Task: estimate the harmonic transition-state theory on optB88-vdW//rev-vdW-DF2 result for c-[C(CHC)CCHCHCH]* + O* → c-[C(CHC)CCCHCH]* + OH* on Ru(0001) (remark: the same calculation in rev-vdW-DF2 missed its lab check on barriers).
Answer: log10 of the forward rate constant in s⁻¹ (200 °C, per site at unit coverages) -4.5, log10 of the forward rate constant in s⁻¹ (300 °C, per site at unit coverages) -1.5, log10 of the forward rate constant in s⁻¹ (400 °C, per site at unit coverages) 0.7 and log10 of the backward rate constant in s⁻¹ (300 °C, per site at unit coverages) 5.4

Q: What does ωB97M-V//ωB97X-D3(BJ) give for the gas-phase dissociation InMe2(NHMe)⁺ → InMe(NHMe) + CH3⁺ (remark: not checked against measurements)?
A: The dissociation energy at 0 K is 5.13 eV.

Q: What does r2SCAN ΔSCF on r2SCAN+rVV10 geometries give for a surface Al atom (bonded to 6 Ru and 3 Al, and to S of the adsorbate; 0.1 Å above the adsorbate-free surface's top heavy atom) beside intact adsorbed SOCl2 on bare RuAl(110) (coverage 1.00 per nm²) (remark: its lab check passed, but had no case like this; partly dissociated, with a bond stretched by over 18%; its calibration, in a metal, may not carry over; at best metastable, as a reacted form is lower)?
A: The core-level Al 2p3/2 binding energy (from the Fermi level, calibrated to one measured line) is 72.02 eV.

Q: What does transition-state theory on optB88-vdW//r2SCAN+rVV10 give for the reaction Mo(C6H6)2 → C12H11Mo* + H* (by C-H scission, on the surface's metal atoms) at a full inhibitor layer of acetylacetone (enol) (bound by Hacac → C5H7O2* + ½ H2; 3.4 per nm²), less one molecule per cell, on pristine (100) surface of TiN (1.78 nm² cell, gas at 10 Pa) (remark: not checked against measurements; from a constrained structure, not a true saddle; its electronic state is in doubt; with estimated vibrations)?
A: The log10 of the rate constant of the reaction from the adsorbed state in s⁻¹ (250 °C) is -15.6.

Q: What does DD-PBE0 give for interstitial H in amorphous In-Ga-Zn-O with an In:Ga:Zn atomic ratio of 1:1:4 (156-atom sample no. 2) (remark: a learned potential made the glass; not checked against measurements)?
A: The transition level below conduction band (+1/-1, between each charge's most stable site, counting only the hydride at -1) is -0.61 eV and the transition level below conduction band (+1/-1, between each charge's most stable site) is -0.43 eV.

Task: estimate the HSE06 (partly with r2SCAN force constants) + T-matrix and Boltzmann transport result for substitutional Ta on the Ga site (TaGa) in GaAs (gallium arsenide) (neutral, 2 unpaired electrons) (remark: the same calculation in r2SCAN missed its lab check; leaves out scattering by the defect's spin or reorientation; from a small supercell, whose images affect the defect strongly).
Answer: lattice thermal conductivity at 300 K (1e17 defects/cm³) 46.1 W/(m K), lattice thermal conductivity at 300 K (1e18 defects/cm³) 45.5 W/(m K), lattice thermal conductivity at 300 K (1e19 defects/cm³) 40.9 W/(m K), lattice thermal conductivity at 300 K (1e20 defects/cm³) 26.8 W/(m K) and lattice thermal conductivity at 300 K (1e21 defects/cm³) 11.1 W/(m K)

Q: What does PBE0-D3(BJ) give for gaseous MnCp(CO)2(SMe2)?
A: The dipole moment is 3.50 D, the HOMO energy is -5.74 eV, the computed HOMO-LUMO gap is 5.40 eV, the zero-point energy is 476.1 kJ/mol, the standard entropy at 298 K is 494 J/(mol K) and the harmonic wavenumber of the strongest infrared band is 2000 cm-1.

Task: estimate the ωB97M-V//ωB97X-D3(BJ) result for removal of one neutral CH3 fragment from the free NiPr⁻ ion to leave CH3CHN⁻ (parent molecule: isopropylnitrene) (remark: not checked against measurements).
Answer: dissociation energy at 0 K 0.55 eV

Q: What does HSE give for S on O's site in InGaZnO4 (P2/m) (Ga and Zn ordered in rows, charge +3, spin 1/2, on the O site with 3 In and 1 Zn at a mean 2.12 Å, about C1 symmetry, nucleus: Zn with 3 O at 1.85 to 1.99 Å and 1 S at 2.37 Å, 2.37 Å from the atom with the most spin) (remark: this charge is never the stable one; the isotropic part lacks core polarization)?
A: The isotropic ⁶⁷Zn hyperfine coupling a is -3.05 MHz and the axial ⁶⁷Zn hyperfine coupling b (A∥ = a + 2b) is 3.09 MHz.

Task: estimate the scalar-relativistic PBE0 result for a free pair of neutral antimony and tungsten atoms (lowest electronic state found, spin-unrestricted) (remark: unlike r2SCAN's).
Answer: net number of unpaired spins (0.4 Å apart) 3

Q: What does r2SCAN + a Boltzmann size-effect model give for Heusler InNi2Mg ((001) top surface, current in that plane and perpendicular to [110], single crystal with fully diffuse surfaces) (remark: not checked against measurements; its bulk resistivity comes from a calculation that missed its lab check)?
A: The thin-film resistivity at 295 K (5 nm thick) is 15.6 μΩ cm, the thin-film resistivity at 295 K (10 nm thick) is 11.5 μΩ cm and the thin-film resistivity at 295 K (20 nm thick) is 9.02 μΩ cm.

Q: What does HSE give for an interstitial Fe atom (Fe_i) in Si (silicon) (neutral, 2 unpaired electrons) (remark: from a small supercell, whose images affect the defect strongly)?
A: The on-site force constant of Fe (in any direction) is 5.5 eV/Å².

Task: estimate the harmonic transition-state theory on RPBE//rev-vdW-DF2 result for the loss of one H atom from adsorbed CH3CH2CH2CH3 to the Pt(111) surface, leaving CH3CH2CH2CH2* and H*.
Answer: log10 of the backward rate constant in s⁻¹ (300 °C, per site at unit coverages) 6.5 and log10 of the reaction probability per collision from the gas (300 °C) -13.5

Task: estimate the DD-PBE0 on HSE06 geometries result for substitutional Ta on the Hf site (TaHf) in m-hafnia (charge 0, spin 1/2, about C1 symmetry, nucleus: Ta with 7 O at 2.01 to 2.22 Å, part of the defect and with the most spin) (remark: transition-metal guests' couplings missed their lab check; much of the isotropic part may be the PAW potential's error; the PAW potential made test molecules' isotropic parts too large; the orbital term is left out, and may be large; the isotropic part lacks core polarization).
Answer: isotropic ¹⁸¹Ta hyperfine coupling a -544 MHz

Task: estimate the r2SCAN ΔSCF on HSE06 geometries result for an O atom (bonded to 2 Al at 1.71 to 1.72 Å with an angle of 141°; 5.7 Å from the defect's centre; 1.5 Å into the amorphous Al2O3 from the interface at the N face (000-1) of Al0.25Ga0.75N) at an O vacancy (charge 0; 2.9 Å into the amorphous Al2O3 from the interface at the N face (000-1) of Al0.25Ga0.75N) in a stack of Al2O3-covered Al0.25Ga0.75N(0001) (remark: atoms' shifts narrowly missed their lab check; one small model of the interface; the glass has partly ordered).
Answer: core-level O 1s binding-energy shift (relative to the mean line inside the amorphous Al2O3 without the defect) -1.33 eV

Task: estimate the ωB97M-V//ωB97X-D3(BJ) result for the gas-phase dissociative ionization e⁻ + PFCl2 → PCl2 + F⁺ + 2 e⁻ (remark: not checked against measurements).
Answer: thermochemical threshold energy at 0 K 22.49 eV

Task: estimate the RPBE-D3//r2SCAN+rVV10 result for HCl on AlN(0001), top Al atoms three-quarters NH2-terminated and one-quarter NH3-terminated (coverage 1.00 per nm², reacted: split into Cl (unbound) and H (on N), 1 Cl-H bond opened) (remark: not checked against measurements; the slab has an unscreened polarization field; other products may be lower).
Answer: reactive adsorption energy from the gas (negative if exothermic) -1.12 eV

Q: What does scalar-relativistic MP2 give for a free pair of neutral palladium and osmium atoms (lowest electronic state found, classical scattering by the repulsive part of the potential, by centre-of-mass energy) (remark: not checked against measurements; less sure, as one determinant describes the pair poorly)?
A: The momentum-transfer cross section (at 100 eV) is 4.97 Å².

Task: estimate the r2SCAN+rVV10 result for a gain peak (mostly the Si-O stretch of O bonded to Hf and Si) in the infrared difference spectrum (after less before, reacting groups only, field normal to the surface, 20 cm-1 line width) of the step O-H* + O-Hf(NEtMe)3* → (O)2Hf(NEtMe)2* + HNEtMe (earlier: Hf(NEtMe)4 binds at O-H and loses NEtMe as HNEtMe) on a-SiO2 terminated by OH at an areal density of 4.1 nm⁻² (1.5 nm² cell) (remark: not checked against measurements; one small patch, and a learned potential made the glass; the product may have lower forms).
Answer: infrared intensity gained (per cell, as that of one line of the same height) 130 km/mol

Q: What does DLPNO-CCSD(T)/CBS//B3LYP-D4 plus ωB97M-V/SMD solvation give for the reaction of Hf(OH)3(OHf(OH)3) with HCl in water to yield HfCl(OH)3 and Hf(OH)4 (undissociated molecules at 1 mol/L in pure water, no explicit solvent) (remark: checked against only a few measurements)?
A: The Gibbs energy of reaction at 25 °C is -29.2 kJ/mol.

Q: What does RPBE//rev-vdW-DF2 give for SiH2I2(a) → SiH2I(a) + I(a) on Si-terminated t-MoSi2(112) predosed to a coverage of 12.1 O atoms/nm² (1.24 nm² cell) (remark: the surface itself rearranges; the layer has a lower arrangement that the search missed; the barrier may be too high, as the path starts above the reactants' lowest state; the layer rearranges into a higher form than its reference, and a lower one may exist; may include a further rebuilding of the surface; the reactant is unbound in this method, so this means little)?
A: The activation barrier from the adsorbed reactant is 3.63 eV.

Task: estimate the r²SCAN result for an In atom (bonded to 6 O at 2.10 to 2.33 Å) in amorphous In-Ga-Zn oxide (In:Ga:Zn = 4:1:1) (defect-free, quenched sample 1) (remark: such values missed their lab check, which had only other elements; a learned potential made the glass; the sign means little, as η is near 1).
Answer: quadrupole coupling C_Q of ¹¹⁵In 161 MHz and field-gradient asymmetry η 1

Q: What does HSE06 on r2SCAN+rVV10 geometries give for polar orthorhombic (Pca21) HfO2 with V on 3.12% of the cation sites and N on 1.56% of the anion sites (stress-free, one quasi-random Hf31VO63N cell, uniform polarization reversal with the polar and spacer layers swapping roles) (remark: not checked against measurements; may be too low, as this method's own top may lie elsewhere)?
A: The switching barrier is 38.4 meV per formula unit.

Q: What does GGA-PBEsol give for Pb-substituted m-phase HfO2 (P21/c) with a Pb cation fraction of 3.12% and a compensating O-vacancy fraction of 1.56% (stress-free, one quasi-random Hf31PbO63 cell) (remark: not checked against measurements)?
A: The computed band gap (counting any defect levels) is 2.94 eV.